Calculated properties

compound, space group, system, functional, result
N8W3, "Cmmm, no. 65", -0.5% (100) biaxial strain, GGA-PBE, maximum first-shell bond length around tungsten 2.253 Å; lattice strain perpendicular to the (100) planes 0.268 %
Mo3S8W, "Pmm2, no. 25", +1.5% (010) biaxial strain, PBE+D3(BJ), maximum first-shell bond length around tungsten 2.415 Å; lattice strain perpendicular to the (010) planes -0.499 %
tritungsten carbide, "Pnma, no. 62", -, r²SCAN, maximum first-shell bond length around tungsten 2.233 Å
Ge2MoNbSi6W2, "Pm, no. 6", -2% (001) biaxial strain, GGA-PBEsol, maximum first-shell bond length around tungsten 2.756 Å; lattice strain perpendicular to the (001) planes 0.908 %
WP2, Cmc21, -, GGA-PBEsol, maximum first-shell bond length around tungsten 2.486 Å
WTiSi2, Pmc21, -, GGA-PBEsol, maximum first-shell bond length around tungsten 2.592 Å
TaW2, Fmmm, -2.4% uniaxial strain along [001], GGA-PBEsol, maximum first-shell bond length around tungsten 2.796 Å; ⟨ε_⊥⟩ 0.844 %
Nb6W, "Fmmm, no. 69", uniaxial strain ∥ [100]: +2.4%, GGA-PBEsol, maximum first-shell bond length around tungsten 2.790 Å; ⟨ε_⊥⟩ -0.737 %
MoW, "Cmmm, no. 65", uniaxial strain ∥ [001]: +1.5%, GGA-PBEsol, maximum first-shell bond length around tungsten 2.750 Å; ⟨ε_⊥⟩ -0.446 %
MoSi6W2, "C222, no. 21", -3% (010) biaxial strain, GGA-PBEsol, maximum first-shell bond length around tungsten 2.681 Å; lattice strain perpendicular to the (010) planes 1.848 %
MoS3SeW, "Cm, no. 8", +0.75% (100) biaxial strain, r2SCAN+D3(BJ), maximum first-shell bond length around tungsten 2.529 Å; lattice strain perpendicular to the (100) planes -0.413 %
NbWO4, Cmmm, +2.4% biaxial strain in the (001) plane, GGA-PBE, maximum first-shell bond length around tungsten 2.066 Å; lattice strain perpendicular to the (001) planes -1.578 %
O5VW, "Pmn21, no. 31", +1.2% (001) biaxial strain, r²SCAN, maximum first-shell bond length around tungsten 2.207 Å; lattice strain perpendicular to the (001) planes -0.826 %
MoW3, "P2/m, no. 10", uniaxial strain ∥ [100]: +0.75%, GGA-PBEsol, maximum first-shell bond length around tungsten 2.757 Å; ⟨ε_⊥⟩ -0.221 %
MoS8VW2, "Pmm2, no. 25", -0.75% (010) biaxial strain, PBE+D3(BJ), maximum first-shell bond length around tungsten 2.398 Å; lattice strain perpendicular to the (010) planes 0.243 %
Mo2ReS8W, "Pmm2, no. 25", uniaxial strain ∥ [001]: +0.75%, PBE+D3(BJ), maximum first-shell bond length around tungsten 2.406 Å; ⟨ε_⊥⟩ -0.114 %